Calculated properties

* gas-phase reaction ScCl2(NEtMe) → ScCl2 + NEtMe: a collision-limit estimate on CCSD(T)//PBE0-D3(BJ) (remark: not checked against measurements) common logarithm of an upper bound on the high-pressure-limit rate constant in s⁻¹ at 200 °C -23.6, common logarithm of an upper bound on the high-pressure-limit rate constant in s⁻¹ at 300 °C -16.1, common logarithm of an upper bound on the high-pressure-limit rate constant in s⁻¹ at 400 °C -10.9
* gas-phase reaction [GaH2(SMe)]2 → 2 GaH2(SMe): a collision-limit estimate on ωB97M-V//PBE0-D3(BJ) (remark: not checked against measurements) common logarithm of an upper bound on the high-pressure-limit rate constant in s⁻¹ at 200 °C 3.5, common logarithm of an upper bound on the high-pressure-limit rate constant in s⁻¹ at 300 °C 6.2, common logarithm of an upper bound on the high-pressure-limit rate constant in s⁻¹ at 400 °C 8.1
* gas-phase reaction Pt(CO)3(NH3) → Pt(CO)2(NH3) + CO: a collision-limit estimate on ωB97M(2)//PBE0-D3(BJ) (remark: not checked against measurements) common logarithm of an upper bound on the high-pressure-limit rate constant in s⁻¹ at 200 °C 11.1, common logarithm of an upper bound on the high-pressure-limit rate constant in s⁻¹ at 300 °C 12.3
* the gas-phase reaction TiCp2(OtBu)2 → TiCp2(OtBu) + OtBu: a collision-limit estimate on PBE0-D3(BJ) (remark: not checked against measurements) common logarithm of an upper bound on the high-pressure-limit rate constant in s⁻¹ at 200 °C -6.9, common logarithm of an upper bound on the high-pressure-limit rate constant in s⁻¹ at 300 °C -2.1, common logarithm of an upper bound on the high-pressure-limit rate constant in s⁻¹ at 400 °C 1.3
* gas-phase reaction Fe(C5Me5)2 → Fe(C5Me5) + C5Me5: a collision-limit estimate on r2SCAN-D4//PBE0-D3(BJ) (remark: not checked against measurements; the functionals disagree widely) common logarithm of an upper bound on the high-pressure-limit rate constant in s⁻¹ at 200 °C -25.7, common logarithm of an upper bound on the high-pressure-limit rate constant in s⁻¹ at 300 °C -17.0, common logarithm of an upper bound on the high-pressure-limit rate constant in s⁻¹ at 400 °C -11.0
* gas-phase reaction Sn(NHtBu)4 → Sn(NHtBu)3 + NHtBu: a collision-limit estimate on ωB97M(2)//PBE0-D3(BJ) (remark: not checked against measurements) common logarithm of an upper bound on the high-pressure-limit rate constant in s⁻¹ at 200 °C -10.1, common logarithm of an upper bound on the high-pressure-limit rate constant in s⁻¹ at 300 °C -4.7, common logarithm of an upper bound on the high-pressure-limit rate constant in s⁻¹ at 400 °C -0.9
* gas-phase reaction GeCl(NMe2)3 → Ge(NMe2)3 + Cl: a collision-limit estimate on CCSD(T)//PBE0-D3(BJ) (remark: not checked against measurements) common logarithm of an upper bound on the high-pressure-limit rate constant in s⁻¹ at 200 °C -28.6, common logarithm of an upper bound on the high-pressure-limit rate constant in s⁻¹ at 300 °C -20.7, common logarithm of an upper bound on the high-pressure-limit rate constant in s⁻¹ at 400 °C -15.1
* gas-phase reaction SiCl(OH)3 → SiCl(OH)2 + OH: a collision-limit estimate on r2SCAN-D4//PBE0-D3(BJ) (remark: not checked against measurements) common logarithm of an upper bound on the high-pressure-limit rate constant in s⁻¹ at 200 °C -40.6, common logarithm of an upper bound on the high-pressure-limit rate constant in s⁻¹ at 300 °C -30.3, common logarithm of an upper bound on the high-pressure-limit rate constant in s⁻¹ at 400 °C -23.1
* gas-phase reaction FeCpEt(CO)2 → FeCp(CO)2 + Et: a collision-limit estimate on CCSD(T)//PBE0-D3(BJ) (remark: not checked against measurements; a large T1 diagnostic) common logarithm of an upper bound on the high-pressure-limit rate constant in s⁻¹ at 200 °C -1.6, common logarithm of an upper bound on the high-pressure-limit rate constant in s⁻¹ at 300 °C 2.2, common logarithm of an upper bound on the high-pressure-limit rate constant in s⁻¹ at 400 °C 4.9
* gas-phase reaction Ti(OMe)3(OEt) → Ti(OMe)2(OEt) + OMe: a collision-limit estimate on PBE0-D3(BJ) (remark: not checked against measurements) common logarithm of an upper bound on the high-pressure-limit rate constant in s⁻¹ at 200 °C -21.1, common logarithm of an upper bound on the high-pressure-limit rate constant in s⁻¹ at 300 °C -13.9, common logarithm of an upper bound on the high-pressure-limit rate constant in s⁻¹ at 400 °C -8.8
* the gas-phase reaction Fe(mmp)3 → Fe(mmp)2 + mmp, mmp: 1-methoxy-2-methyl-2-propoxo: a collision-limit estimate on ωB97M(2)//PBE0-D3(BJ) (remark: not checked against measurements) common logarithm of an upper bound on the high-pressure-limit rate constant in s⁻¹ at 200 °C -8.2, common logarithm of an upper bound on the high-pressure-limit rate constant in s⁻¹ at 300 °C -3.0, common logarithm of an upper bound on the high-pressure-limit rate constant in s⁻¹ at 400 °C 0.6
* gas-phase reaction [AlH2(SH)]2 → 2 AlH2(SH): a collision-limit estimate on ωB97M-V//PBE0-D3(BJ) (remark: not checked against measurements) common logarithm of an upper bound on the high-pressure-limit rate constant in s⁻¹ at 200 °C 2.0, common logarithm of an upper bound on the high-pressure-limit rate constant in s⁻¹ at 300 °C 5.0, common logarithm of an upper bound on the high-pressure-limit rate constant in s⁻¹ at 400 °C 7.0
* the gas-phase reaction AlH3 → AlH2 + H: a collision-limit estimate on r2SCAN-D4//PBE0-D3(BJ) (remark: not checked against measurements) common logarithm of an upper bound on the high-pressure-limit rate constant in s⁻¹ at 200 °C -20.3, common logarithm of an upper bound on the high-pressure-limit rate constant in s⁻¹ at 300 °C -13.8, common logarithm of an upper bound on the high-pressure-limit rate constant in s⁻¹ at 400 °C -9.2
* gas-phase reaction GaF2(OH) → GaF2 + OH: a collision-limit estimate on ωB97M(2)//PBE0-D3(BJ) (remark: not checked against measurements) common logarithm of an upper bound on the high-pressure-limit rate constant in s⁻¹ at 200 °C -28.2, common logarithm of an upper bound on the high-pressure-limit rate constant in s⁻¹ at 300 °C -20.2, common logarithm of an upper bound on the high-pressure-limit rate constant in s⁻¹ at 400 °C -14.6
* gas-phase reaction VO(OMe)3 → VO(OMe)2 + OMe: a collision-limit estimate on ωB97M(2)//PBE0-D3(BJ) (remark: not checked against measurements) common logarithm of an upper bound on the high-pressure-limit rate constant in s⁻¹ at 200 °C -22.1, common logarithm of an upper bound on the high-pressure-limit rate constant in s⁻¹ at 300 °C -14.8, common logarithm of an upper bound on the high-pressure-limit rate constant in s⁻¹ at 400 °C -9.7
* gas-phase reaction TaF4(OEt) → TaF3(OEt) + F: a collision-limit estimate on PBE0-D3(BJ) (remark: not checked against measurements) common logarithm of an upper bound on the high-pressure-limit rate constant in s⁻¹ at 200 °C -45.7, common logarithm of an upper bound on the high-pressure-limit rate constant in s⁻¹ at 300 °C -34.7, common logarithm of an upper bound on the high-pressure-limit rate constant in s⁻¹ at 400 °C -27.0
* the gas-phase reaction YCl2(NCO) → YCl2 + NCO: a collision-limit estimate on r2SCAN-D4//PBE0-D3(BJ) (remark: not checked against measurements) common logarithm of an upper bound on the high-pressure-limit rate constant in s⁻¹ at 200 °C -37.5, common logarithm of an upper bound on the high-pressure-limit rate constant in s⁻¹ at 300 °C -27.7, common logarithm of an upper bound on the high-pressure-limit rate constant in s⁻¹ at 400 °C -20.9
* the gas-phase reaction Cr(triaz)3 → Cr(triaz)2 + triaz, triaz: 1,3-diisopropyltriazenido: a collision-limit estimate on ωB97M(2)//PBE0-D3(BJ) (remark: not checked against measurements) common logarithm of an upper bound on the high-pressure-limit rate constant in s⁻¹ at 200 °C -11.1, common logarithm of an upper bound on the high-pressure-limit rate constant in s⁻¹ at 300 °C -5.2, common logarithm of an upper bound on the high-pressure-limit rate constant in s⁻¹ at 400 °C -1.1
* gas-phase reaction P(OSiMe3)3 → P(OSiMe3)2 + OSiMe3: a collision-limit estimate on ωB97M-V//PBE0-D3(BJ) (remark: not checked against measurements) common logarithm of an upper bound on the high-pressure-limit rate constant in s⁻¹ at 200 °C -29.6, common logarithm of an upper bound on the high-pressure-limit rate constant in s⁻¹ at 300 °C -20.8, common logarithm of an upper bound on the high-pressure-limit rate constant in s⁻¹ at 400 °C -14.5
* gas-phase reaction NiCl2(cod) → NiCl(cod) + Cl, cod: 1,5-cyclooctadiene: a collision-limit estimate on r2SCAN-D4//PBE0-D3(BJ) (remark: not checked against measurements; a ground state's spin is unsure) common logarithm of an upper bound on the high-pressure-limit rate constant in s⁻¹ at 200 °C -11.1, common logarithm of an upper bound on the high-pressure-limit rate constant in s⁻¹ at 300 °C -6.2, common logarithm of an upper bound on the high-pressure-limit rate constant in s⁻¹ at 400 °C -2.8
* gas-phase reaction Sc(SiH3)3 → Sc(SiH3)2 + SiH3: a collision-limit estimate on r2SCAN-D4//PBE0-D3(BJ) (remark: not checked against measurements) common logarithm of an upper bound on the high-pressure-limit rate constant in s⁻¹ at 200 °C -5.7, common logarithm of an upper bound on the high-pressure-limit rate constant in s⁻¹ at 300 °C -1.7, common logarithm of an upper bound on the high-pressure-limit rate constant in s⁻¹ at 400 °C 1.0
* the gas-phase reaction InCl3(NHMe2) → InCl3 + HNMe2: a collision-limit estimate on CCSD(T)//PBE0-D3(BJ) (remark: not checked against measurements) common logarithm of an upper bound on the high-pressure-limit rate constant in s⁻¹ at 200 °C 1.9, common logarithm of an upper bound on the high-pressure-limit rate constant in s⁻¹ at 300 °C 4.7, common logarithm of an upper bound on the high-pressure-limit rate constant in s⁻¹ at 400 °C 6.7
* gas-phase reaction SnH2(CO) → SnH2 + CO: a collision-limit estimate on ωB97M-V//PBE0-D3(BJ) (remark: not checked against measurements) common logarithm of an upper bound on the high-pressure-limit rate constant in s⁻¹ at 200 °C 12.0, common logarithm of an upper bound on the high-pressure-limit rate constant in s⁻¹ at 300 °C 12.7, common logarithm of an upper bound on the high-pressure-limit rate constant in s⁻¹ at 400 °C 13.1
* gas-phase reaction GaMe2(NSi2H6) → GaMe2 + NSi2H6, NSi2H6: disilylamido: a collision-limit estimate on ωB97M-V//PBE0-D3(BJ) (remark: not checked against measurements) common logarithm of an upper bound on the high-pressure-limit rate constant in s⁻¹ at 200 °C -26.5, common logarithm of an upper bound on the high-pressure-limit rate constant in s⁻¹ at 300 °C -18.5, common logarithm of an upper bound on the high-pressure-limit rate constant in s⁻¹ at 400 °C -12.9
* gas-phase reaction Zr(OiPr)4 → Zr(OiPr)3 + OiPr: a collision-limit estimate on PBE0-D3(BJ) (remark: not checked against measurements) common logarithm of an upper bound on the high-pressure-limit rate constant in s⁻¹ at 200 °C -30.7, common logarithm of an upper bound on the high-pressure-limit rate constant in s⁻¹ at 300 °C -21.7, common logarithm of an upper bound on the high-pressure-limit rate constant in s⁻¹ at 400 °C -15.4
* gas-phase reaction WI3 → WI2 + I: a collision-limit estimate on PBE0-D3(BJ) (remark: not checked against measurements) common logarithm of an upper bound on the high-pressure-limit rate constant in s⁻¹ at 200 °C -15.4, common logarithm of an upper bound on the high-pressure-limit rate constant in s⁻¹ at 300 °C -9.7, common logarithm of an upper bound on the high-pressure-limit rate constant in s⁻¹ at 400 °C -5.7
* gas-phase reaction Ge(dmp)2 → Ge(dmp) + dmp, dmp: 3-dimethylaminopropyl: a collision-limit estimate on r2SCAN-D4//PBE0-D3(BJ) (remark: not checked against measurements) common logarithm of an upper bound on the high-pressure-limit rate constant in s⁻¹ at 200 °C -6.3, common logarithm of an upper bound on the high-pressure-limit rate constant in s⁻¹ at 300 °C -1.4, common logarithm of an upper bound on the high-pressure-limit rate constant in s⁻¹ at 400 °C 2.1
* gas-phase reaction SiH3Cl → SiH2Cl + H: a collision-limit estimate on PBE0-D3(BJ) (remark: not checked against measurements) common logarithm of an upper bound on the high-pressure-limit rate constant in s⁻¹ at 200 °C -22.9, common logarithm of an upper bound on the high-pressure-limit rate constant in s⁻¹ at 300 °C -15.9, common logarithm of an upper bound on the high-pressure-limit rate constant in s⁻¹ at 400 °C -10.9
* gas-phase reaction V(iBu)Cl3 → VCl3 + iBu: a collision-limit estimate on ωB97M(2)//PBE0-D3(BJ) (remark: not checked against measurements) common logarithm of an upper bound on the high-pressure-limit rate constant in s⁻¹ at 200 °C -1.4, common logarithm of an upper bound on the high-pressure-limit rate constant in s⁻¹ at 300 °C 2.3, common logarithm of an upper bound on the high-pressure-limit rate constant in s⁻¹ at 400 °C 5.0
* gas-phase reaction [Cu(NEt2)]2 → 2 Cu(NEt2): a collision-limit estimate on ωB97M-V//PBE0-D3(BJ) (remark: not checked against measurements; unsure, as CCSD(T) disagrees) common logarithm of an upper bound on the high-pressure-limit rate constant in s⁻¹ at 200 °C -7.6, common logarithm of an upper bound on the high-pressure-limit rate constant in s⁻¹ at 300 °C -2.8, common logarithm of an upper bound on the high-pressure-limit rate constant in s⁻¹ at 400 °C 0.5
* gas-phase reaction Pb(NMe2)3 → Pb(NMe2)2 + NMe2: a collision-limit estimate on PBE0-D3(BJ) (remark: not checked against measurements; at the collision or kT/h limit) common logarithm of an upper bound on the high-pressure-limit rate constant in s⁻¹ at 300 °C 13.1
* gas-phase reaction [Ag(NEt2)]2 → 2 Ag(NEt2): a collision-limit estimate on PBE0-D3(BJ) (remark: not checked against measurements) common logarithm of an upper bound on the high-pressure-limit rate constant in s⁻¹ at 200 °C -1.1, common logarithm of an upper bound on the high-pressure-limit rate constant in s⁻¹ at 300 °C 2.7, common logarithm of an upper bound on the high-pressure-limit rate constant in s⁻¹ at 400 °C 5.3